First-principles data

| compound | system | method | remark | result |
|---|---|---|---|---|
| gaseous CH2Cl | name: chloromethyl radical | B2GP-PLYP-D3(BJ)//ωB97X-D3(BJ) | not checked against measurements | vertical ionization energy 8.82 eV; EA_vert -0.07 eV; vertical electron detachment energy of the anion 1.49 eV |
| gaseous Ir(C5Me5)(C2H4)2 | name: bis(ethylene)(pentamethylcyclopentadienyl)iridium | ωB97M-V//ωB97X-D3(BJ) | not checked against measurements | vertical ionization energy 6.98 eV; adiabatic IP 6.46 eV |
| gaseous Mo(CO) | name: carbonylmolybdenum | ωB97M-V//ωB97X-D3(BJ) | - | vertical ionization energy 6.59 eV; adiabatic IP 6.13 eV |
| gaseous SeO2(OH) | name: hydroxodioxoselenium | PBE0-D3(BJ)//ωB97X-D3(BJ) | not checked against measurements | vertical ionization energy 11.16 eV; adiabatic IP 10.44 eV; EA_vert 3.24 eV; adiabatic electron affinity Eea 3.73 eV; vertical electron detachment energy of the anion 4.01 eV |
| gaseous Li(allyl) | name: (allyl)lithium | CCSD(T)//ωB97X-D3(BJ) | not checked against measurements | vertical ionization energy 6.84 eV; adiabatic IP 6.45 eV |
| gaseous GaMe2(dmp) | name: (3-dimethylaminopropyl)dimethylgallium | r2SCAN-D4//ωB97X-D3(BJ) | not checked against measurements | vertical ionization energy 8.00 eV; adiabatic IP 7.08 eV |
| gaseous SiMe3Et | name: ethyltrimethylsilane | r2SCAN-D4//ωB97X-D3(BJ) | not checked against measurements | vertical ionization energy 9.50 eV; adiabatic IP 8.52 eV |
| gaseous GeCpCl3 | name: trichloro(cyclopentadienyl)germane | r2SCAN-D4//ωB97X-D3(BJ) | not checked against measurements | vertical ionization energy 8.73 eV; adiabatic IP 8.35 eV; EA_vert 0.56 eV; adiabatic electron affinity Eea 1.64 eV; vertical electron detachment energy of the anion 3.12 eV |
| gaseous HfCp2F2 | name: bis(cyclopentadienyl)difluorohafnium | PBE0-D3(BJ)//ωB97X-D3(BJ) | not checked against measurements | vertical ionization energy 8.47 eV; adiabatic IP 8.17 eV |
| gaseous TaCl2Br | name: bromodichlorotantalum | B2GP-PLYP-D3(BJ)//ωB97X-D3(BJ) | not checked against measurements; a ground state's spin is unsure | vertical ionization energy 7.53 eV; adiabatic IP 7.28 eV; adiabatic electron affinity Eea 1.44 eV |
| gaseous Se(SiMe3) | name: (trimethylsilyl)selenium | B2GP-PLYP-D3(BJ)//ωB97X-D3(BJ) | not checked against measurements | vertical ionization energy 8.65 eV; adiabatic IP 8.39 eV; EA_vert 2.17 eV; adiabatic electron affinity Eea 2.40 eV; vertical electron detachment energy of the anion 2.62 eV |
| gaseous GaBr3(PMe3) | name: tribromo(trimethylphosphine)gallium | PBE0-D3(BJ)//ωB97X-D3(BJ) | not checked against measurements | vertical ionization energy 9.09 eV; adiabatic IP 8.77 eV; adiabatic electron affinity Eea 0.92 eV; vertical electron detachment energy of the anion 2.39 eV |
| gaseous SnMe2Br2 | name: dibromodimethyltin | B2GP-PLYP-D3(BJ)//ωB97X-D3(BJ) | not checked against measurements | vertical ionization energy 9.85 eV; adiabatic IP 9.37 eV; adiabatic electron affinity Eea 1.28 eV; vertical electron detachment energy of the anion 2.76 eV |
| gaseous RuH(PF3)2 | name: hydridobis(trifluorophosphine)ruthenium | ωB97M-V//ωB97X-D3(BJ) | not checked against measurements | vertical ionization energy 7.70 eV; adiabatic IP 7.11 eV; EA_vert 1.47 eV; adiabatic electron affinity Eea 2.16 eV; vertical electron detachment energy of the anion 2.89 eV |
| gaseous NiCpF | name: (cyclopentadienyl)fluoronickel | PBE0-D3(BJ)//ωB97X-D3(BJ) | not checked against measurements | vertical ionization energy 8.96 eV; adiabatic IP 8.68 eV; EA_vert 0.88 eV; vertical electron detachment energy of the anion 1.73 eV |
| gaseous SiMe2(nPr) | name: dimethyl(propyl)silicon | ωB97M-V//ωB97X-D3(BJ) | not checked against measurements | vertical ionization energy 6.92 eV; adiabatic IP 5.84 eV; EA_vert 0.30 eV; vertical electron detachment energy of the anion 1.51 eV |
| gaseous GeH(OMe)2 | name: hydridodimethoxogermanium | PBE0-D3(BJ)//ωB97X-D3(BJ) | not checked against measurements | vertical ionization energy 8.12 eV; adiabatic IP 7.08 eV; EA_vert 1.09 eV; adiabatic electron affinity Eea 2.02 eV; vertical electron detachment energy of the anion 2.63 eV |
| gaseous Pt(OAc) | name: (acetato)platinum | B2GP-PLYP-D3(BJ)//ωB97X-D3(BJ) | not checked against measurements | vertical ionization energy 8.62 eV; adiabatic IP 8.02 eV; EA_vert 1.53 eV; adiabatic EA with rearrangement of the anion 2.29 eV; VDE (rearranged anion) 2.83 eV |
| gaseous (CF3)2CO | name: hexafluoroacetone | B2GP-PLYP-D3(BJ)//ωB97X-D3(BJ) | - | vertical ionization energy 12.11 eV; adiabatic IP 11.36 eV; adiabatic electron affinity Eea 1.38 eV |
| gaseous GeCl3(SMe) | name: trichloro(methanethiolato)germane | PBE0-D3(BJ)//ωB97X-D3(BJ) | not checked against measurements | vertical ionization energy 9.69 eV; adiabatic IP 9.26 eV; EA_vert 0.44 eV; adiabatic electron affinity Eea 1.65 eV; vertical electron detachment energy of the anion 3.25 eV |
| gaseous RhFCl2 | name: dichlorofluororhodium | CCSD(T)//ωB97X-D3(BJ) | not checked against measurements | vertical ionization energy 10.50 eV; EA_vert 3.57 eV |
| gaseous BH2(PH3) | name: dihydrido(phosphine)boron | B2GP-PLYP-D3(BJ)//ωB97X-D3(BJ) | not checked against measurements | vertical ionization energy 6.83 eV; adiabatic IP 6.57 eV; adiabatic EA with rearrangement of the anion 2.81 eV; VDE (rearranged anion) 3.25 eV |
| gaseous AuMe(N2) | name: (dinitrogen)(methyl)gold | r2SCAN-D4//ωB97X-D3(BJ) | not checked against measurements | vertical ionization energy 9.41 eV; adiabatic IP 9.30 eV; adiabatic electron affinity Eea 0.24 eV; vertical electron detachment energy of the anion 0.87 eV |
| gaseous MoI2 | name: molybdenum diiodide | B2GP-PLYP-D3(BJ)//ωB97X-D3(BJ) | not checked against measurements | vertical ionization energy 7.98 eV; adiabatic IP 7.94 eV; adiabatic electron affinity Eea 2.80 eV |
| gaseous InF2(NH2) | name: amidodifluoroindium | CCSD(T)//ωB97X-D3(BJ) | not checked against measurements | vertical ionization energy 10.82 eV; adiabatic IP 9.86 eV; EA_vert 0.65 eV; adiabatic electron affinity Eea 1.63 eV; vertical electron detachment energy of the anion 2.89 eV |
| gaseous GaMe2(AsH3) | name: (arsine)dimethylgallium | PBE0-D3(BJ)//ωB97X-D3(BJ) | not checked against measurements | vertical ionization energy 6.20 eV; adiabatic IP 5.26 eV; EA_vert 0.37 eV; adiabatic electron affinity Eea 0.87 eV; vertical electron detachment energy of the anion 1.19 eV |
| gaseous AlMeF2 | name: difluoro(methyl)aluminium | PBE0-D3(BJ)//ωB97X-D3(BJ) | - | vertical ionization energy 11.81 eV; adiabatic IP 10.65 eV |
| gaseous Co(O2CH) | name: (formato)cobalt | ωB97M-V//ωB97X-D3(BJ) | not checked against measurements | vertical ionization energy 7.89 eV; adiabatic IP 7.66 eV; EA_vert 0.91 eV; adiabatic EA with rearrangement of the anion 1.20 eV; VDE (rearranged anion) 1.78 eV |
| gaseous LaOBr | name: bromooxolanthanum | CCSD(T)//ωB97X-D3(BJ) | not checked against measurements | vertical ionization energy 9.25 eV; adiabatic IP 9.21 eV; EA_vert 1.02 eV; adiabatic electron affinity Eea 1.07 eV; vertical electron detachment energy of the anion 1.13 eV |
| gaseous TiCl4(SMe2) | name: tetrachloro(dimethyl sulfide)titanium | PBE0-D3(BJ)//ωB97X-D3(BJ) | not checked against measurements | vertical ionization energy 9.52 eV; adiabatic IP (cation fragments into a weakly bound complex) 8.60 eV; EA_vert 2.15 eV; adiabatic electron affinity Eea 2.63 eV; vertical electron detachment energy of the anion 2.99 eV |
| gaseous IrOCl | name: chlorooxoiridium | B2GP-PLYP-D3(BJ)//ωB97X-D3(BJ) | not checked against measurements; spin-contaminated | vertical ionization energy 10.39 eV; adiabatic IP 10.20 eV |
| gaseous VI | name: vanadium monoiodide | ωB97M-V//ωB97X-D3(BJ) | not checked against measurements; not a one-electron transition, so may not be a spectrum's first strong band | vertical ionization energy 7.34 eV |